Simulation summary

crystal, space group, case, method, valence band maximum below the vacuum level [eV]
BaCaGe, Pnma, "(100) surface, 17.0 Å film", r2SCAN+SOC, 3.67